Simulation summary

Si-Ge bond breaking by H2O, with assistance from NH3, in the water-solvated SiH3-GeH3 cluster model of SiGe, 3 further explicit waters, etchant at 1 mol/L, direct path with no adduct by B3LYP-D4/C-PCM (remark: this method missed its lab check; ωB97M-V's barriers for Ge and SiGe are far above those from measured etch rates) -> free-energy increase ΔG at 25 °C between the two states identified by ωB97M-V as setting the barrier 83.8 kJ mol⁻¹
sapphire (aluminium oxide), Pd_{Al}, charge -2, spin 1/2, about C1 symmetry, nucleus: O with 3 Al at 1.75 to 1.87 Å and 1 Pd at 2.13 Å, 2.13 Å from the atom with the most spin by HSE06 hybrid DFT -> ¹⁷O isotropic hyperfine coupling constant -7.57 MHz, anisotropic ¹⁷O hyperfine coupling constant b (A∥ = a + 2b) -3.30 MHz, ¹⁷O quadrupolar coupling constant CQ 2.21 MHz, asymmetry parameter η 0.80, atomic spin population (Voronoi partitioning) 0.015 electrons, site-projected net spin of s character (PAW sphere) 0.001 electrons
fluorinated m-HfO2(-111) slab with 18.3 F atoms per nm² of surface, C atom (bonded to 3 H and N; 1.7 Å above the adsorbate-free surface's top heavy atom) of intact adsorbed HfCp(NMe2)3, coverage 0.76 per nm² by HSE06 ΔSCF on r2SCAN+rVV10 geometries (remark: its lab check passed, but had no case like this; the surface is metastable, as it has a lower form; a bond of the surface opens) -> BE(C 1s) relative to E_vac of the surface prior to adsorption (single-line experimental calibration) 291.51 eV
HfF4(100), reaction Hf(THF)2* + 4 F* → Hf vacancy + HfF4(THF)2(g) at a top Hf atom (originally bonded to 6 F), 1.52 nm² cell by RPBE//r2SCAN+rVV10 (remark: not checked against measurements) -> energy change on desorption of the etch product -0.07 eV
wet-etch step in which aqueous HF breaks the In-O bond of In(OH)2(H2O)-OSn(OH)3 (cluster model of an IGZO- or ITO-type oxide of In, Ga, Zn or Sn), 3 further explicit waters, etchant at 1 mol/L, a path on which the metal first binds the new group by PBE0-D3(BJ)/SMD//B3LYP-D4 (remark: this method missed its lab check; a structure keeps a stray imaginary mode; includes the metal's uptake of water; the metal may hold too few waters; forms with a further bridge, which can be much lower, were left out) -> relative Gibbs energy of the post-reaction complex (25 °C, separated reactants as zero) -72.3 kJ mol⁻¹
HfZrO4 (hafnium zirconate) in Pc, La_{Hf}–H_{i}, polar orthorhombic phase, Hf and Zr in alternate (001) planes, charge 0, atom: O with 1 H at 0.98 Å, 1 Hf at 2.11 Å, 1 Zr at 2.28 Å and 1 La at 2.46 Å, 1.0 Å from the defect by r2SCAN ΔSCF (remark: such values missed their lab check) -> ΔEB(O 1s) relative to the same site in the perfect lattice 2.19 eV, O 1s XPS chemical shift vs. the mean of all oxygen sites in the defect-free crystal 1.97 eV, initial-state O 1s binding-energy shift with respect to the corresponding site in the pristine crystal 1.46 eV, final-state relaxation contribution to the O 1s BE shift from the perfect-lattice value at the same site 0.73 eV
substitutional gallium (Ga_Hf) near the interface in an amorphous HfO2-on-InGa3Zn2O8 stack, both layers amorphous, 5.8 Å into the amorphous HfO2 from interface 2, at a site bonded to 7 O, Fermi level at the VBM of amorphous InGa3Zn2O8, against α-Ga and hcp Hf by HSE06 hybrid DFT (remark: one site in one model; a hybrid's energy for a metal is a doubtful reference; not checked against measurements) -> E_form(q = +1) 5.67 eV, E_form(q = 0) 7.54 eV
amorphous In-Ga-Zn oxide (In:Ga:Zn = 3:1:2), O atom (bonded to 3 In and 1 Ga; 3.21 Å from the defect) at an O vacancy holding one H (charge +1; as H on metal; the missing O was bonded to 1 In and 2 Zn; nearest metals Zn at 1.9 Å, Zn at 2.0 Å, In at 2.1 Å, In at 3.3 Å and Ga at 3.4 Å) by HSE06 on r2SCAN geometries (remark: such values missed their lab check; a learned potential made the glass) -> NQCC C_Q for ¹⁷O 2.72 MHz
one Cl adatom on adsorbate-free wurtzite ZnO(10-10) by transition-state theory on PBEsol with r2SCAN+rVV10's prefactor (remark: the same calculation in r2SCAN+rVV10 missed its lab check on barriers) -> adatom hop rate per path along the easy diffusion direction at 25 °C 1e+08 s⁻¹, adatom hop rate per path along the easy diffusion direction at 100 °C 9.1e+08 s⁻¹, adatom hop rate per path along the easy diffusion direction at 250 °C 1.1e+10 s⁻¹, adatom hop rate per path along the easy diffusion direction at 400 °C 4.3e+10 s⁻¹
amorphous InGaZnO_x (In/Ga/Zn molar ratio 5/1/6), O atom (bonded to 4 Zn; 3.25 Å from the defect) at an O vacancy with one H 2.6 Å away (charge -1; as H on metal; the missing O was bonded to 2 In and 2 Zn; the metals nearest to the vacant site are In at 1.6 Å, In at 1.9 Å, Zn at 2.6 Å, Zn at 2.7 Å and Zn at 2.9 Å) by HSE06 on r2SCAN geometries (remark: such values missed their lab check; a learned potential made the glass; it may ionize in a larger cell; metals trap two of the electrons, and in HSE06 such forms are almost never as stable as charge +1) -> NQCC C_Q for ¹⁷O 2.12 MHz
4-atom In cluster on bare CoSi2(111), ending in a Si-Co-Si trilayer, lowest heaped or upright form by r2SCAN+rVV10 -> shortest In-In bond length in the cluster 2.83 Å, nearest-neighbour distance to surface Si 2.60 Å, overall charge state of the cluster from Bader charge analysis 1.34 e, cluster net spin magnetic moment from Hirshfeld analysis 0.0 μ_B, metal–support adhesion energy of the whole cluster, with the free cluster held in its adsorbed shape (positive if bound) 8.60 eV
clean Cu(111) surface, N atom (bonded to 2 C and P; one of 3 alike) of intact adsorbed P(NMe2)3, coverage 1.14 per nm² by RPBE ΔSCF on r2SCAN+rVV10 geometries (remark: not checked against measurements; the hole is probably overscreened in this small cell) -> core-level N 1s binding-energy shift (relative to N bonded to 2 C and P in gaseous P(NMe2)3, after adding the adsorbate-free surface's work function) 0.14 eV
anatase-phase TiO2 in which 3 V and 1 Li replace Ti atoms in a cell of 16 formula units, lowest arrangement found, stress-free, space group P1, the ideal anatase cell's axes a ≤ b, single domain at 0 K and fixed strain by r2SCAN+rVV10 with PBEsol's Born charges and ε∞ (remark: this method missed its lab check; the cell is polar, so this may be a frozen ferroelectric's response) -> directionally averaged static relative permittivity εr 54.3, static relative permittivity along the a axis 66.8, static permittivity in the b direction 68.2, static dielectric constant along c 27.8
amorphous oxide of In and Ga in the atomic ratio 1:1, O atom (bonded to 3 In and 1 Ga; to 2 In and 1 Ga without the defect; 3.33 Å from the defect) at an O vacancy holding one H (charge -1; as H on metal; the missing O was bonded to 2 In and 1 Ga; nearest metals Ga at 1.5 Å, In at 1.8 Å, In at 2.3 Å, Ga at 3.0 Å and Ga at 3.3 Å) by LAK on r2SCAN geometries (remark: such values missed their lab check; a learned potential made the glass; it may ionize in a larger cell; metals trap two of the electrons, and in HSE06 such forms are almost never as stable as charge +1) -> NQCC C_Q for ¹⁷O 3.69 MHz
reaction TiCl4* → TiCl3* + Cl* on Al-terminated γ-TiAl(110) precovered with 6.6 C2H5 per nm², 1.37 nm² cell by rev-vdW-DF2 (remark: this method missed its lab check on clean surfaces' barriers; the saddle has no imaginary mode on a rigid slab; the surface itself rearranges; the layer rearranges into a higher form than its reference, and a lower one may exist; may include a further rebuilding of the surface; it binds differently on the clean surface) -> transition-state energy relative to that on the clean surface, both referenced to the gas phase 3.07 eV
clean TiN(100) slab, adsorbed product of the step NH3 → NH2* + H* (NH3 dissociates at a bond to H), coverage 0.86 per nm² by r2SCAN on r2SCAN+rVV10 geometries (remark: the program warned about the relaxation's electronic state; the product may have lower forms) -> Φ (with adsorbate) 3.23 eV
amorphous InGaZnO_x (In/Ga/Zn molar ratio 2/3/1), O atom (neighbours Ga at 1.83 Å (which has 4 O), In at 2.07 Å (6 O), In at 2.21 Å (6 O)), defect-free, quenched sample 3, 1 eV broadening, energy scale calibrated to ZnO's measured peak by r2SCAN with a full core hole (remark: such values missed their lab check; a learned potential made the glass) -> photon energy at which the O K-edge absorption cross section first reaches 0.25 Mb 531.68 eV, O K-edge XAS intensity-weighted average energy (IWAE, 528–548 eV) 538.61 eV, photon energy of the 1st of 3 absorption maxima at the oxygen K edge 533.4 eV, photon energy of O K-edge absorption peak 2 of 3 538.7 eV, O K-edge absorption peak energy (3rd of 3 peaks) 546.4 eV
polar orthorhombic ZrO2 with Ce substituting for 12.5% of the cations, (111) film at -2% biaxial strain, one quasi-random Zr28Ce4O64 cell, uniform polarization reversal with oxygen crossing the cation planes, through Pbcm by DFT (PBEsol) (remark: not checked against measurements) -> energy barrier for polarization reversal 125.7 meV per formula unit, relative energy of the reversed state (initial state = 0, dopants not redistributed) 6.6 meV per formula unit, c-axis spontaneous polarization, half the polarization change on switching 70.3 μC/cm²
Si(110) surface with each topmost Si atom bonded to one H atom, etch step Cl2(g) → Cl (on the site's neighbour Si) + Cl (on the site's own Si), with the surface's Si-Si parted (the first reaction of Cl2 near the Si-Si back bond of (*Si)(*SiH)2SiH), 1.25 nm² cell by r2SCAN+rVV10 -> vibrational zero-point correction to ΔE‡ with respect to the pre-reaction adsorption complex 0.00 eV, ZPE correction to ETS (referenced to the separated reactants) 0.01 eV, zero-point energy term in the adsorption energy of the pre-reaction complex 0.01 eV, zero-point vibrational energy (ZPVE) contribution to the reaction energy from isolated reactants to product 0.06 eV
sulfur-doped In2O3 (Ia-3) containing 9.5×10²⁰ cm⁻³ of substitutional S_O (2.08% of that sublattice), periodic array of neutral dopants, at the undoped r2SCAN lattice, no spin-orbit coupling by r2SCAN meta-GGA (remark: not checked against measurements) -> calculated centre of gravity of the impurity band in the band gap above the top of the valence band 0.25 eV, calculated lower edge of the in-gap impurity band relative to the VBM 0.03 eV, calculated energy above the VBM of the top of the impurity band in the bandgap 0.45 eV, occupancy of the in-gap impurity band 100 %, weight of the in-gap impurity states on the S site 20 %, combined contribution of the sites adjacent to the S dopant to the in-gap defect band 7 %
an extra Hf atom in amorphous TiN, relaxed from the largest voids, mean over sites by RPBE on r2SCAN geometries (remark: the same calculation in r2SCAN missed its lab check; a learned potential made the glass; single hops understate the barrier to diffusion) -> smallest single-jump activation barrier 1.50 eV
Ge (Fd-3m) with S on 1.56% of the Ge sites (6.8×10²⁰ cm⁻³), periodic array of neutral dopants, at the undoped r2SCAN lattice, no spin-orbit coupling, conduction band edge taken at L by HSE06 on r2SCAN geometries (remark: not checked against measurements; its carriers are neither clearly free nor bound) -> calculated centre of gravity of the impurity band in the band gap above the top of the valence band 0.57 eV, calculated lower edge of the in-gap impurity band relative to the VBM 0.00 eV, calculated energy above the VBM of the top of the impurity band in the bandgap 0.76 eV, occupancy of the in-gap impurity band 100 %, weight of the in-gap impurity states on the S site 9 %, combined contribution of the sites adjacent to the S dopant to the in-gap defect band 30 %
zinc blende boron monophosphide in F-43m, Pt_{i} by DD-RSH-CAM (remark: a lower state may be missing; unreliable, as a larger cell changes the relaxation energy greatly; this method missed its lab check on levels) -> relaxation energy E_rel (electron capture, initial charge +1) 0.41 eV, average vibrational quantum for electron capture by a centre of charge +1 40 meV
clean Pt(111) surface, surface Pt atom (bonded to H and 9 Pt, and to As of the adsorbate; 0.1 Å above the adsorbate-free surface's top heavy atom) beside reacted AsH3 (split into As (on Pt) and 3 × H (on Pt)), coverage 0.94 per nm² by r2SCAN on r2SCAN+rVV10 geometries (remark: other products may be lower) -> Bader charge on Pt in the ground state -0.11 e, Bader charge of Pt with the core hole (hole charge included) -0.02 e